Relaxed structures from a DFT study of Sc on Hf's site next to Y on Zr's site in HfZrO4 (Pc)

They can include metastable forms and reference structures, such as a clean host or a free molecule. Learned potentials proposed many of the starting structures, and made any amorphous part.

A periodic cell (Hf23O96ScYZr23, charge -2), relaxed in r2SCAN:
144
Lattice="-5.2808 -10.1022 5.078 -5.2348 5.0511 -10.1561 5.2962 -5.0511 -10.1561" pbc="T T T"
Zr -0.111 -1.206 -17.75
O -1.396 -4.905 -16.531
O -1.358 0.215 -16.504
O -0.682 -2.178 -15.978
Hf -2.41 -6.207 -15.223
Sc 0.229 -3.874 -15.21
Hf -2.383 -1.176 -15.246
O -3.885 -5.317 -14.014
O -1.129 -4.937 -14.009
O -3.804 -0.164 -13.988
O -1.161 0.272 -13.982
O -4.6 -2.844 -13.47
O -1.867 -2.029 -13.455
O -4.56 -7.963 -13.38
O -1.913 -7.233 -13.404
O 0.74 -2.885 -13.355
Zr -2.751 -8.923 -12.687
Zr -5.374 -6.215 -12.699
Zr -0.11 -6.219 -12.709
Y -2.713 -3.854 -12.686
Zr 2.499 -3.869 -12.7
Zr -0.125 -1.177 -12.717
Zr -2.744 1.176 -12.709
O -4.01 -10.288 -11.413
O -1.379 -9.933 -11.415
O -4.028 -5.274 -11.368
O 1.288 -5.255 -11.411
O -1.292 -4.921 -11.361
O 3.904 -4.854 -11.414
O -3.998 -0.194 -11.428
O -1.364 0.201 -11.414
O -3.307 -7.918 -10.85
O -0.691 -7.281 -10.862
O -5.959 -2.193 -10.875
O -0.704 -2.205 -10.872
O -3.315 2.186 -10.869
O -5.957 -7.233 -10.846
O 1.952 -2.874 -10.833
O -3.35 -2.841 -10.715
Hf -2.438 -11.292 -10.16
Hf -5.057 -8.914 -10.169
Hf 0.206 -8.935 -10.156
Hf -2.417 -6.225 -10.152
Hf 2.846 -6.223 -10.163
Hf 0.206 -3.893 -10.163
Hf -5.056 1.168 -10.169
Hf -5.052 -3.872 -10.134
Hf -2.422 -1.166 -10.142
O -3.815 -10.29 -8.891
O -1.181 -9.907 -8.886
O -3.81 -5.246 -8.866
O 1.449 -5.245 -8.895
O -6.448 -4.862 -8.882
O -1.183 -4.851 -8.865
O 4.08 -4.869 -8.892
O -3.826 -0.189 -8.897
O -6.445 0.192 -8.906
O -1.181 0.189 -8.884
O -7.191 -2.172 -8.352
O -4.553 2.168 -8.362
O -1.917 -12.266 -8.337
O -4.547 -7.93 -8.329
O 0.705 -7.938 -8.338
O -7.195 -7.197 -8.318
O -1.924 -7.216 -8.329
O 3.337 -7.219 -8.348
O -4.582 -2.907 -8.266
O 0.702 -2.886 -8.328
O -1.928 -2.146 -8.3
Zr -0.134 -11.282 -7.616
Zr -2.768 -8.922 -7.614
Zr 2.505 -8.928 -7.613
Zr -5.399 -6.232 -7.611
Zr -0.136 -6.236 -7.61
Zr -8.027 -3.86 -7.604
Zr -2.774 -3.86 -7.606
Zr 2.496 -3.867 -7.623
Zr -5.403 -1.163 -7.589
Zr -0.135 -1.181 -7.605
Zr -2.79 1.179 -7.593
O 1.231 -10.278 -6.36
O -4.016 -10.292 -6.328
O -1.397 -9.919 -6.337
O -9.288 -5.244 -6.332
O -4.024 -5.247 -6.325
O 1.235 -5.227 -6.349
O -6.659 -4.871 -6.33
O -1.394 -4.858 -6.329
O -3.993 -0.225 -6.344
O -1.375 0.204 -6.331
O -0.701 -12.288 -5.774
O -3.339 -7.915 -5.779
O 1.923 -7.91 -5.786
O -5.961 -7.24 -5.775
O -0.722 -7.244 -5.8
O -8.605 -2.864 -5.779
O 1.929 -2.852 -5.788
O -5.976 -2.213 -5.787
O -0.698 -2.177 -5.774
O -3.32 2.204 -5.815
O -3.32 -2.881 -5.748
Hf 0.191 -13.981 -5.067
Hf -2.448 -11.278 -5.074
Hf -5.08 -8.937 -5.078
Hf 0.185 -8.934 -5.079
Hf -7.711 -6.233 -5.073
Hf -2.449 -6.223 -5.079
Hf -5.077 -3.877 -5.074
Hf 0.19 -3.874 -5.081
Hf -2.457 -1.156 -5.08
O -3.84 -10.298 -3.806
O -1.232 -9.892 -3.811
O -3.836 -5.25 -3.808
O -9.087 -5.242 -3.814
O -6.459 -4.868 -3.81
O -1.202 -4.855 -3.818
O -3.801 -0.206 -3.791
O -1.191 0.191 -3.814
O -1.939 -12.26 -3.25
O -4.578 -7.947 -3.251
O -7.2 -7.223 -3.256
O -4.572 -2.899 -3.252
O 0.699 -2.876 -3.26
O -1.97 -7.197 -3.249
O -1.933 -2.166 -3.246
Zr -0.15 -6.233 -2.552
Zr -2.783 -8.917 -2.537
Zr -5.417 -6.239 -2.536
Zr -2.786 -3.865 -2.542
Zr -0.149 -1.177 -2.539
O -4.033 -10.289 -1.253
O -1.408 -9.909 -1.257
O -4.035 -5.244 -1.262
O -1.404 -4.854 -1.264
O -3.351 -7.912 -0.703
O -5.968 -7.234 -0.694
O -3.342 -2.87 -0.703
O -0.712 -2.189 -0.712
Hf -2.452 -11.272 0.003
Hf -5.088 -8.927 0.003
Hf -2.45 -6.224 -0.007
O -3.84 -10.284 1.27
O -3.841 -5.25 1.261
O -4.587 -7.94 1.831
